Calculated properties

At the DFT-r2SCAN level, V-substituted Si (Fd-3m, dopant site fraction 3.12%, dopant density 1.5×10²¹ cm⁻³) (periodic array of neutral dopants, at the undoped r2SCAN lattice, no spin-orbit coupling) (remark: not checked against measurements; its carriers are neither clearly free nor bound; the valence band edge is ill-defined) shows a mean energy of the majority-spin V d level in the valence band (above the valence band edge) of -0.65 eV, a bottom of the majority-spin V d level in the valence band (above the valence band edge) of -1.67 eV, a top of the majority-spin V d level in the valence band (above the valence band edge) of -0.24 eV, a filling of the majority-spin V d level in the valence band of 99 % and a share on V of the majority-spin V d level in the valence band of 58 %.

At the LAK on r²SCAN+rVV10 geometries level, HfS2 (P-3m1) with V on 2.08% of the Hf sites (3.1×10²⁰ cm⁻³) (bulk layered crystal, periodic array of neutral dopants, at the undoped r2SCAN+rVV10 lattice, no spin-orbit coupling) (remark: not checked against measurements) shows a mean energy of the majority-spin V d level in the valence band (above the valence band edge) of -0.21 eV, a bottom of the majority-spin V d level in the valence band (above the valence band edge) of -0.26 eV, a top of the majority-spin V d level in the valence band (above the valence band edge) of -0.11 eV, a filling of the majority-spin V d level in the valence band of 100 % and a share on V of the majority-spin V d level in the valence band of 50 %.